Simulation summary

ScCu9In2 (space group C2/m, monoclinic), neutral Cu vacancy (site 3 of 3), 36-atom cell
functional: r²SCAN
density of states within about 0.4 eV of the Fermi energy: 0.464 states/eV per atom

VSnS2Se2 (space group Cm, monoclinic)
functional: PBEsol+DMFT
largest paramagnetic-state d-shell local moment at long times: 0.949 Bohr magnetons
instantaneous d-shell moment (maximum over sites): 1.966 Bohr magnetons

Sr2FeNbO6 (space group Fm-3m, cubic), Cd-on-Fe substitution, 1 in 4
functional: optPBE-vdW
remark: doubtful: it includes the strain energy of another functional's geometry
ΔE_sub: 2.40 eV

RbSnCl2I (space group P-1, triclinic), neutral He interstitial, 30-atom cell
functional: HSE06
maximum host-atom displacement: 0.227 Å